Computed values

ordered In₀.₅Ga₀.₅Te [I4/mcm], biaxially strained by +3.6% in the (001) plane
functional: DFT (PBEsol)
volume: 30.1 Å³ per atom

NiKS₆I [P312]
functional: MACE-MPA-0 (machine-learned potential)
remark: doubtful: it relaxed to a cell whose proportions differ from the given one's by over 8%; without LO-TO splitting
highest zone-center phonon: 545 cm⁻¹

D03 triiron silicide
functional: MS2
magnetic moment: 1.04 μB per atom
experiment: saturation moment per atom = 1.15 μB (D0_3, polycrystal, 300 K, MPMS magnetometry)

RuBN₂ [P6̄m2], constrained to the FeBN₂ lattice
functional: DFT (LDA)
density of states at the Fermi level: 0.177 states/eV per atom
mean Fermi velocity: 7.747 10⁵ m/s

Pb₃Si₅ [C222]
functional: DFT (LDA)
volume: 20.6 Å³ per atom

ordered Cs₀.₅K₀.₅F [P4/mmm]
functional: PBE+D3
remark: without LO-TO splitting
highest zone-center phonon: 197 cm⁻¹

Ti₂ZrHfSi₄ [Pmmm]
functional: PET-MAD-S 1.6 (machine-learned potential)
remark: without LO-TO splitting
highest zone-center phonon: 360 cm⁻¹

bismuth ferrite (BiFeO₃) [R3c], FM spin arrangement
functional: LDA+U
magnetic moment: 1.00 μB per atom
experiment: BiFeO3 (perovskite): saturation moment per atom = 0.01 μB (in a saturating field, 5 K, weak ferromagnetism of canted antiferromagnet, epitaxial film, SQUID magnetometry)

A15 Nb3Os [Pm-3n], +2% uniaxial strain along [001], other dimensions held
functional: DFT (PBE)
mean distance to the nearest neighbour: 2.667 Å
shortest distance from Os to its first shell of neighbours: 2.883 Å
longest distance from Os to its first shell of neighbours: 2.930 Å

ordered Sn₀.₃Ge₀.₃Si₀.₄ [Imm2], +3.6% (100) biaxial strain, out-of-plane dimension fixed
functional: DFT (PBE)
energy relative to the unstrained cell: 26.11 meV/atom
mean in-plane stress, positive in tension: 4.105 GPa

Ni5CuAl6 [Cmmm]
functional: MACE-MPA-0 (machine-learned potential)
lowest optical phonon at the zone centre (negative if imaginary): 83.54 cm⁻¹

ScSb₃Se₂Te₄ [Pm]
functional: PET-OMat-S+D3(BJ) (machine-learned potential)
bulk modulus: 37 GPa

AlB2-type VB2 [P6/mmm], -0.8% uniaxial strain along [1-100]
functional: DFT (PBE)
lattice constant a: 2.979 Å
lattice constant c: 3.034 Å
density: 5.143 g/cm³
mean distance to the nearest neighbour: 1.909 Å
shortest distance from B to its first shell of neighbours: 1.719 Å
longest distance from B to its first shell of neighbours: 1.726 Å
experiment: unstrained VB2 (AlB2 type, P6/mmm): density = 5.1 g/cm³ (X-ray density); unstrained VB2 (C32, P6/mmm): a = 2.998, c = 3.056 Å (V-rich)

Cu₃Co₅ [P6̄m2]
functional: PET-OMat-S (machine-learned potential)
formation energy: 0.04 eV per atom

ordered Zr₀.₅Ti₀.₅Ge [R3̄m], under uniaxial strain of -0.8% in the [0001] direction
functional: PET-MAD-S 1.6 (machine-learned potential)
volume: 18.7 Å³ per atom

ordered Ge₀.₁₂₅Si₀.₈₇₅C [P3m1], under uniaxial strain of +2% in the [0001] direction
functional: DFT (r2SCAN)
remark: doubtful: the result may have an error that comes from the set-up or the analysis
electron effective mass: 0.36 electron masses